Calculated properties

Calculations on Mn2(CO3)3 (P1) with r2SCAN+U yield an energy of formation of -1.6 eV/atom.
Calculations on CuAuO2 (C2/m) with r²SCAN yield a sizes of spin moments (with spin-orbit coupling, Cu) of 0.20 μB and a net spin moment (with spin-orbit coupling) of 0.30 μB per formula unit.
With r2SCAN+rVV10, we obtain for CsLiNpBr₆ (P3̄1c, trigonal) an electron mass (in the ab plane) of 27 m_e.
Calculations on Na3InBr6 (P-31c) with HSE yield a calculated band gap of 4.1 eV.
With r²SCAN, we obtain for Ag₅Au₄Ga (P1̄, triclinic) a plasma frequency of 6.81 eV, a rms Fermi velocity of 10.6 ×10⁵ m/s, a resistivity times mean free path of 11.7 ×10⁻¹⁶ Ω m², a lowest plasma frequency of 6.32 eV, a highest plasma frequency of 7.10 eV and a resistivity times mean free path along best axis of 10.8 ×10⁻¹⁶ Ω m².
With r2SCAN shifted to the HSE06 gap, we obtain for EuH2P2O7 (C2/c) a refractive index at long wavelengths of 1.55, an electronic permittivity of 2.40, a refractive index at 589 nm of 1.57, a birefringence at long wavelengths of 0.057, a birefringence at 589 nm of 0.058 and a Abbe number of 48.
With r2SCAN+rVV10 shifted to the HSE06 gap, we obtain for C₄₀H₁₆Br₂N₈O₂ (C2, monoclinic) a refractive index at 589 nm (along b) of 1.51, a refractive index at 589 nm (at 8° from a) of 2.08 and a refractive index at 589 nm (nearly perpendicular to the ab plane) of 2.28.
Calculations on Sr₃Mg₇Pd₄ (C2/m, monoclinic) with r²SCAN yield a reflectance (450 nm) of 61 %, a reflectance (550 nm) of 73 %, a reflectance (633 nm) of 76 % and a reflectance (650 nm) of 76 %.